First-principles data

compound	symmetry	functional	wavelength (dip in reflectance) [nm]	reflectance (dip in reflectance) [%]
Al1 Co1 Ru1 Sc1	F-43m	r2SCAN	420	38